CNC(CH2)NC adsorbed on the Ni(111) surface was studied in rev-vdW-DF2 (remark: this method missed its lab check), where its formation energy E_f with respect to gaseous CH4, NH3 and H2 equals 6.10 eV.
Within DD-PBE0, O interstitial in amorphous In-Ga-Zn-O (In:Ga:Zn = 1:4:1) (at a site where it rests at charge 0 as a peroxide ion, with O bonded to Ga at 2.06 Å, In at 2.26 Å, Zn at 2.29 Å, and O bonded to Ga at 1.97 Å, In at 2.17 Å, Fermi level at the conduction band minimum, against ½O2) (remark: a learned potential made the glass; not checked against measurements, and a related check on crystals missed; a single hole may be bound too weakly; one site in one model) is found to have a defect formation energy, q = -1 of 0.26 eV.
CHCHCC adsorbed on the Cu(111) surface was studied in RPBE//rev-vdW-DF2 (remark: the same calculation in rev-vdW-DF2 missed its lab check), where its energy of formation from CH4(g) and H2(g) equals 8.11 eV.
Within optB88-vdW//rev-vdW-DF2, CH2OH on the Si/Ti-terminated (0001) surface of Ti5Si3 (remark: the same calculation in rev-vdW-DF2 missed its lab check; the program warned about an electronic state) is found to have a formation energy E_f with respect to gaseous CH4, H2O and H2 of -0.30 eV.
Within optB88-vdW//rev-vdW-DF2, NH adsorbed on the Ru(0001) surface (remark: the same calculation in rev-vdW-DF2 missed its lab check) is found to have an energy of formation from NH3(g) and H2(g) of -0.80 eV.
interstitial-type O defect near the boundary of non-crystalline SiO2 on non-crystalline InGaZnO4 (1.7 Å into the amorphous InGaZnO4 from interface 2, bonded to 1 O at charge +2, bonded to 1 Ga + 1 In + 1 Zn at charge -2, Fermi level at the VBM of amorphous InGaZnO4, against O2 molecules) was studied in r2SCAN meta-GGA (remark: one site in one model; not converged with the cell's size; not checked against measurements), where its formation energy (q = -1) equals 2.22 eV and its formation energy (q = -2) equals 2.91 eV.
CH2CHCH2 on the Al/Ni-terminated (110) surface of NiAl was studied in optB88-vdW//rev-vdW-DF2 (remark: the same calculation in rev-vdW-DF2 missed its lab check), where its energy of formation from CH4(g) and H2(g) equals 2.88 eV.
Within rev-vdW-DF2, AlO adsorbed on Mo(321) (remark: this method missed its lab check) is found to have a ΔEf (vs. Al(s), H2O(g), H2(g)) of -3.24 eV.
Within r2SCAN meta-GGA, an H interstitial near where Al2O3 meets the (0001) face of GaN (0.8 Å into the GaN from interface 2, the N face, (000-1), of GaN against Al2O3, bonded to 1 N at charge +1, bonded to 3 Al at charge -1, Fermi level at the VBM of GaN, against H2 molecules) (remark: one site in one model; not checked against measurements) is found to have a formation energy (q = +1) of -1.33 eV.
SiH3 on the Si-terminated TiSi2(111) slab (Strukturbericht C54, initial Br adatom density 8.8 per nm²) (1.36 nm² cell) was studied in optB88-vdW//rev-vdW-DF2 (remark: the same calculation in rev-vdW-DF2 missed its lab check on clean surfaces; the surface itself rearranges; an adsorbed state may be short-lived; the layer has a lower arrangement that the search missed; the search may have missed a lower arrangement of the layer; may include a further rebuilding of the surface; the layer is metastable), where its energy of formation from SiH4(g) and H2(g) equals 0.40 eV and its change in E_ads with respect to the pristine surface (positive = less strongly bound) equals 0.74 eV.
Within optB88-vdW//rev-vdW-DF2, CHC adsorbed on Ir(211) (remark: the same calculation in rev-vdW-DF2 missed its lab check) is found to have an energy of formation from CH4(g) and H2(g) of 1.64 eV.
substitutional F at the O site in a-InGaZnO with In:Ga:Zn = 3:1:2 (mean over 4 sites with 3 In around the defect's anion, Fermi level at the conduction band minimum, against ½F2 and ½O2) was studied in HSE06 hybrid DFT (remark: a learned potential made the glass; not checked against measurements; some sites trap no further electrons), where its defect formation energy, q = +1 equals -1.06 eV.